First-principles data

crystal, symmetry, system, functional, remark, result
h-BN, P63/mmc, "interstitial H next to interstitial H, at the measured lattice, charge +1, spin 1/2, about Cs symmetry, nucleus: B with 1 H at 1.34 Å and 3 N at 1.46 to 1.56 Å, 1.34 Å from the atom with the most spin", HSE06, this charge is never the stable one; in a test radical the isotropic part was over 25% off the all-electron value, ¹¹B isotropic HFCC -10.9 MHz; A_dip(¹¹B) (A∥ = A_iso + 2A_dip) 11.8 MHz
quartz (silicon dioxide), P3_221, "substitutional boron impurity at the silicon site, charge +1, spin 1, about C2 symmetry, nucleus: B with 4 O at 1.41 to 1.47 Å, part of the defect, 1.47 Å from the atom with the most spin", r2SCAN on HSE06 geometries, "a lower, rearranged state exists; HSE06, which gave the structure, may spread the hole too far; in a test radical the isotropic part was over 25% off the all-electron value", ¹¹B isotropic HFCC -17.8 MHz; A_dip(¹¹B) (A∥ = A_iso + 2A_dip) 0.95 MHz
β-silicon nitride, P6_3/m, "defect pair of a substitutional boron impurity at the silicon site and a substitutional phosphorus impurity at the silicon site, charge +1, spin 1/2, about C1 symmetry, nucleus: B with 4 N at 1.56 to 1.71 Å, part of the defect, 1.71 Å from the atom with the most spin", DD-PBE0 on HSE06 geometries, -, ¹¹B isotropic HFCC -14.7 MHz; A_dip(¹¹B) (A∥ = A_iso + 2A_dip) 1.77 MHz; net spin within the atom's Voronoi cell -0.011 electrons
diamond cubic silicon, Fd-3m, "defect pair of a substitutional boron dopant and manganese at an interstitial site, charge +1, spin 5/2, about C3v symmetry, nucleus: B with 4 Si at 2.09 to 2.18 Å and 1 Mn at 2.21 Å, part of the defect, 2.21 Å from the atom with the most spin", DD-PBE0 on HSE06 geometries, -, ¹¹B isotropic HFCC -5.09 MHz; A_dip(¹¹B) (A∥ = A_iso + 2A_dip) 0.70 MHz; ¹¹B quadrupolar coupling constant C_Q -0.70 MHz; net spin within the atom's Voronoi cell 0.079 electrons
wurtzite gallium(III) nitride, -, "defect pair of a substitutional boron impurity at the gallium site and a substitutional boron impurity at the gallium site, charge +1, spin 1/2, about C1 symmetry, nucleus: B with 3 N at 1.52 to 1.53 Å, part of the defect, 2.92 Å from the atom with the most spin", PBEsol on HSE06 geometries, -, ¹¹B isotropic HFCC 0.43 MHz; A_dip(¹¹B) (A∥ = A_iso + 2A_dip) 0.57 MHz; ¹¹B quadrupolar coupling constant C_Q 3.34 MHz; net spin within the atom's Voronoi cell 0.002 electrons
wurtzite aluminum nitride, P6_3mc, "defect pair of a substitutional boron impurity at the aluminum site and an aluminum monovacancy, charge -2, spin 1/2, about C1 symmetry, nucleus: B with 4 N at 1.59 to 1.68 Å, part of the defect, 1.59 Å from the atom with the most spin", HSE06, in a test radical the isotropic part was over 25% off the all-electron value, ¹¹B isotropic HFCC -23.4 MHz; A_dip(¹¹B) (A∥ = A_iso + 2A_dip) 2.78 MHz
β-silicon carbide, -, "substitutional boron impurity at the silicon site, 3C polytype, charge 0, spin 1/2, about C3v symmetry, nucleus: B with 3 C at 1.65 to 1.66 Å, part of the defect, 2.42 Å from the atom with the most spin", r2SCAN on HSE06 geometries, in a test radical the isotropic part was over 25% off the all-electron value, ¹¹B isotropic HFCC -4.77 MHz; A_dip(¹¹B) (A∥ = A_iso + 2A_dip) 1.72 MHz